Ge dangling bond (backed by two Ge and one Si) with added H near the interface of SiO2 on relaxed Si0.25Ge0.75(001), 0.5 Å into the Si0.25Ge0.75 from interface 2 by DFT (r2SCAN) (remark: one site in one model; this method missed its lab check) -> Ge–H bond length in charge state 0 1.528 angstrom, Ge-H stretch harmonic vibrational frequency in the 0 charge state 2117 cm⁻¹, anharmonic Ge–H stretching frequency, charge state 0 2054 cm⁻¹, harmonic Ge-D stretch wavenumber at charge state 0 1508 cm⁻¹, Ge-D local vibrational mode (LVM) frequency with anharmonic correction, charge state 0 1476 cm⁻¹
AbA-CbC-stacked antiparallel bilayer with WS2 on top of MoS2, sites lettered from the bottom, anions in capitals, strained to a common lattice, in an applied vertical field D/ε0, positive upward, atoms held fixed by rev-vdW-DF2 (remark: not checked against measurements) -> area-normalized OOP electronic polarizability over ε_0 (slope of the potential step ΔV vs. applied field) 10.41 angstrom
TaC (Fm-3m, No. 225), randomly placed Cl atoms on C sites, 2.9 per 100 lattice sites, or 6% of the C sites by DFT-PBEsol -> density of states at the Fermi level 0.34 states/(eV atom)
solid Sn(tBu)Cl3, molecular crystal, space group P21/m, 2 formula units per primitive cell by r2SCAN-D4//rev-vdW-DF2 (remark: the same calculation in rev-vdW-DF2 missed its lab check on differences between like compounds; melting and decomposition are ignored; this method overstates metal-organics' vapor pressures, on average over tenfold) -> log10 of the 25 °C saturation vapor pressure in Pa 2.4, log10 of the 75 °C saturation vapor pressure in Pa 4.2, log10 of the 125 °C saturation vapor pressure in Pa 5.5, temperature at which the vapour pressure of the solid reaches 1 Torr 292 K
amorphous SiBCN with 8 at.% H (Si28B24N54C8H10 model), reaction B-C + H2O → B-OH + H-C of one molecule with one B-C bond, at one 1.42 Å bond picked for a low transition state, with the attacked B bonded to 1 N and 1 C, and the leaving C to 1 B and 2 Si at angles of 117° and 125° to the bond by r2SCAN+rVV10 (remark: this method missed its lab check on reaction energies; the glass is a bond-switching model; this glass's gap and easiest reactions may be those of defects; the molecule splits at another bond first; the attacked bond doesn't fully break) -> Gibbs free energy of reaction at 25 °C with each gas at 1 bar -1.55 eV, Gibbs free energy of reaction at 400 °C with each gas at 1 bar -0.92 eV, Gibbs free energy of reaction at 900 °C with each gas at 1 bar -0.10 eV
ZnO (P63mc, No. 186), threading edge (a-type) dislocation, Burgers vector 1/3⟨11-20⟩, line along [0001], glide plane (1-100), core structure: 8 ring, dipole array with cores 18 Å apart by dielectric-dependent r2SCAN hybrid on r2SCAN geometries (remark: not checked against measurements) -> E_core + Eel per unit length of dislocation 1.229 eV/Å
the aqueous cleavage of the Si-N bond of Si(OH)3-NHSiH3 (a cluster model of silicon nitride) by two HF, 3 further explicit waters, etchant at 1 mol/L, its parts already together, associative path by r2SCAN-D4/SMD//B3LYP-D4 (remark: this method missed its lab check; ωB97M-V's Si-N barriers are far below those from measured etch rates) -> activation free energy at 25 °C (largest rise from the reactants or any earlier minimum) 28.4 kJ mol⁻¹, log10 of the per-bond transition state theory rate in s⁻¹ at 25 °C with 1 M preformed etchant complex 7.8
Si(110):H, reaction SiH3CH3(g) + H* → SiH2CH3* + H2(g) (exchange with a surface group; the molecule's Si atom gives one of its own H atoms to the leaving group, and takes the surface's) at a surface Si atom, 1.25 nm² cell by RPBE//r2SCAN+rVV10 (remark: not checked against measurements; a lower path may exist) -> reaction barrier with respect to the adsorbed initial state 2.46 eV, transition-state energy relative to the separated reactants 2.56 eV, reverse activation barrier Ea,r with respect to the adsorbed products 2.21 eV, overall Ea (max. rise from any state to a later state, incl. desorption) 2.56 eV